Computed values

A (21-31) slab of Ba₂CaPd₂ (#148) was studied in r2SCAN, where its γ_surf equals 0.5 J m⁻². Within r2SCAN, the (0001) surface of Ba2Pd3Tl (R-3m) is found to have a γ_surf of 0.6 J m⁻². Within r2SCAN, the (21-31) surface of Ta6N2H (P-31m) is found to have a γ_surf of 2.5 J m⁻². Within r2SCAN+rVV10, a (001) slab of KIr₂B₂ (#139) (differently terminated) is found to have a γ_surf of 0.8 J m⁻². Within PBE, a (211) slab of Th (#225) is found to have a γ_surf of 1.2 J m⁻². The (123) surface of LiZnVS4 (I-4) was studied in r2SCAN+rVV10 (remark: perhaps lowered by a distortion), where its γ_surf equals 0.4 J m⁻². Within r2SCAN, a (11-20) slab of CaLa₃Ru₂ (#191) is found to have a γ_surf of 0.5 J m⁻². Within PBE, the (001) surface of CsSrNi4As4 (P4/mmm) (no spin) is found to have a γ_surf of 0.2 J m⁻².